Simulation summary

| compound | system | method | remark | TS energy shift, covered minus clean surface, gas-referenced [eV] |
|---|---|---|---|---|
| reaction Rh(C2H4)2(acac)* → Rh(CH3C(O)CHC(CH2)O)(C2H4)2* + H* on Rh(211) precovered with 11.2 H per nm² | 1.78 nm² cell, acac: acetylacetonate | rev-vdW-DF2 | this method missed its lab check on clean surfaces' barriers; it binds differently on the clean surface | 0.82 |
| the reaction MoHCp(CO)3* + H* → MoH(CO)3* + CpH* on Mo(110) precovered with 11.4 H per nm² | 1.75 nm² cell | r²SCAN+rVV10//rev-vdW-DF2 | the same calculation in rev-vdW-DF2 missed its lab check on clean surfaces' barriers; the barrier may be far too high, as the path may not begin at the reactant's lowest pose; the path's real top is probably higher; only an estimate, as no saddle converged; the clean surface's cell may differ in width; the clean surface's value is doubtful | 1.94 |
| reaction Ru(cymene)(chd)* → Ru(cymene)* + chd* on Ru(10-15) precovered with 5.9 CO per nm² | 1.69 nm² cell, chd: 1,3-cyclohexadiene, cymene: p-cymene | r²SCAN+rVV10//rev-vdW-DF2 | the same calculation in rev-vdW-DF2 missed its lab check on clean surfaces' barriers | 1.28 |
| SiH$_3$CH$_3$* dissociating to CH$_3$* + SiH$_3$* on Ni/Si-terminated NiSi(111) carrying 0.6 preadsorbed iPr-dad per square nanometre | 1.54 nm² cell, iPr-dad: 1,4-diisopropyl-1,4-diazabutadiene | r²SCAN+rVV10//rev-vdW-DF2 | the same calculation in rev-vdW-DF2 missed its lab check on clean surfaces' barriers; a lower path, on which other bonds change too, may exist; the clean surface was searched harder than the layer; the clean surface's cell may differ in width; it binds differently on the clean surface | 0.47 |
| reaction Ir(hfac)(CO)2* → Ir(CO)2* + hfac* on Ir(111) precovered with 6.2 CH3 per nm² | 1.61 nm² cell, hfac: hexafluoroacetylacetonate | optB88-vdW//rev-vdW-DF2 | the same calculation in rev-vdW-DF2 missed its lab check on clean surfaces' barriers; the barrier may be too high, as the path starts above the reactants' lowest state; the clean surface's value is doubtful | 2.36 |